Simulation summary

[PBE] L21 Ni2ZnGe: net spin moment = 0.00 μB/atom
[r2SCAN+rVV10] monoclinic K2ZrBr2Cl4 in #12: net spin moment = 0.00 μB/atom
[r2SCAN+rVV10] NbReO6 in R3: net spin moment = 0.00 μB/atom
[r2SCAN] monoclinic Na4ZnO3 in #12: net spin moment = 0.00 μB/atom
[r2SCAN+rVV10] triclinic TaSe2Cl2 in #2: net spin moment = 0.00 μB/atom
[r2SCAN] tetragonal AcNiGaGe2 in #107: net spin moment = 0.00 μB/atom
[r2SCAN] cubic ZnInF3 in #221: net spin moment = 0.00 μB/atom
[r2SCAN+rVV10] orthorhombic YInF6 in #38: net spin moment = 0.00 μB/atom